Simulation summary

r²SCAN run on interstitial cobalt impurity in amorphous hydrogenated silicon-rich nitride (SiN:H, 13% H), +1 charge state, average over supercells (remark: not checked against measurements; the glass is a bond-switching model) finished: barrier to migrate 10 Å from its lowest site = 2.31 eV
HSE06 on r²SCAN geometries run on excess Rh atom in non-crystalline Y2Si2O7, 0 charge state, average over supercells (remark: not checked against measurements; a learned potential made the glass; a lower path may be missing) finished: barrier to migrate 10 Å from its lowest site = 1.46 eV
DD-PBE0 on r²SCAN geometries run on an extra Ni atom in amorphous SiO2 of ordinary density, built by bond switching, charge +1, mean over cells (remark: not checked against measurements; the glass is a bond-switching model) finished: barrier to migrate 10 Å from its lowest site = 0.84 eV
r²SCAN run on excess Co atom in non-crystalline MgSiO3, 0 charge state, average over supercells (remark: not checked against measurements; a learned potential made the glass) finished: barrier to migrate 10 Å from its lowest site = 1.43 eV
DD-PBE0 on r²SCAN geometries run on excess Ca atom in non-crystalline HfO2, +2 charge state, average over supercells (remark: not checked against measurements; a learned potential made the glass; a lower path may be missing) finished: barrier to migrate 10 Å from its lowest site = 4.01 eV
HSE06 on r²SCAN geometries run on extra cobalt atom in organosilicate glass (SiCOH) with one methyl group per three Si, 0 charge state, average over supercells (remark: not checked against measurements; the glass is a bond-switching model; an electronic state is unsure) finished: barrier to migrate 10 Å from its lowest site = 1.56 eV
DD-PBE0 on r²SCAN geometries run on an extra Ni atom in amorphous TiSi2O6, charge +2, mean over cells (remark: not checked against measurements; a learned potential made the glass) finished: barrier to migrate 10 Å from its lowest site = 1.66 eV
HSE06 on r²SCAN geometries run on an extra La atom in densified amorphous SiO2, charge +1, mean over cells (remark: not checked against measurements; the glass is a bond-switching model) finished: barrier to migrate 10 Å from its lowest site = 3.32 eV
PBEsol on r²SCAN geometries run on interstitial Ag in a-SiN:H with 20 at.% H, +1 charge state, average over supercells (remark: not checked against measurements; the glass is a bond-switching model; the guest binds to a flaw of the glass in some cells) finished: barrier to migrate 10 Å from its lowest site = 1.09 eV
r²SCAN+rVV10 on r²SCAN geometries run on excess Co atom in non-crystalline Ta2O5, 0 charge state, average over supercells (remark: not checked against measurements; a learned potential made the glass; charge or spin leaves the guest in some cells; an electronic state is unsure) finished: barrier to migrate 10 Å from its lowest site = 0.89 eV
r²SCAN run on excess Ga atom in non-crystalline La2Si2O7, +3 charge state, average over supercells (remark: not checked against measurements; a learned potential made the glass; a lower path may be missing) finished: barrier to migrate 10 Å from its lowest site = 3.36 eV
PBEsol on r²SCAN geometries run on excess La atom in non-crystalline Na2Si2O5, +3 charge state, average over supercells (remark: not checked against measurements; a learned potential made the glass; a saddle is unconfirmed; a lower path may be missing) finished: barrier to migrate 10 Å from its lowest site = 3.14 eV